Q: What does DFT-r2SCAN give for ScAl3C3 (R3m)?
A: The formation energy per atom is -0.45 eV/atom.

Task: estimate the r2SCAN+rVV10 result for BaCsP (P4/nmm).
Answer: total magnetic moment per atom 0.00 Bohr magnetons per atom

Task: estimate the linear response in PBEsol result for Hf2BTe (P63/mmc).
Answer: electron-phonon coupling constant λ 0.45

Q: What does r2SCAN+rVV10 give for SnBi₂Se₄ (R3m)?
A: The ρ_calc is 7.03 g/cm3, the E_hull (compound itself excluded from the hull) is 29 meV per atom, the atomisation energy per atom is 3.19 eV/atom and the N(EF) is 0.01 per eV per atom.

Task: estimate the DFT-r2SCAN result for Pd₂Ba (P6₃/mmc).
Answer: formation energy per atom -0.60 eV/atom

Task: estimate the DFT-r2SCAN result for RhCa₄Li₃N₄ (Cmmm).
Answer: average volume per atom 15.7 A^3/atom

Q: What does DFT-r2SCAN give for In₂LiSb (P4/mmm)?
A: The total magnetic moment per atom is 0.00 Bohr magnetons per atom.

Task: estimate the r2SCAN+rVV10 result for Nb₂Sr₃O₇ (I4/mmm).
Answer: total magnetic moment per atom 0.00 Bohr magnetons per atom

Q: What does DFT-r2SCAN give for Sn₄TlSbO₁₂ (P2₁2₁2)?
A: The highest hole effective mass in any crystal direction is 13.98 m₀, the splitting between the top two valence bands at the VBM is 0.03 eV, the smallest splitting between the lowest and next conduction bands near the conduction band minimum is 1.52 eV, the closest approach in energy of the top valence band to the next lower band around the VBM is 0.00 eV, the splitting between the spin-up and spin-down conduction band minima is 0.00 eV and the splitting between the spin-up and spin-down valence band maxima is 0.00 eV.

Q: What does DFT-HSE06 give for HfBa₂PoO₆ (Fm-3m)?
A: The theoretical smallest direct gap is 4.06 eV, the ρ_calc is 7.97 g/cm3 and the E_hull (compound itself excluded from the hull) is 39 meV per atom.

Task: estimate the DFT-HSE06 result for Li₆NBr₂F (Fm-3m).
Answer: theoretical band-gap energy 3.25 eV

Q: What does DFT-r2SCAN give for Ni₃H₅ (R-3m)?
A: The ρ_calc is 6.65 g/cm3, the E_hull (compound itself excluded from the hull) is 54 meV per atom, the atomisation energy per atom is 3.17 eV/atom and the N(EF) is 0.20 per eV per atom.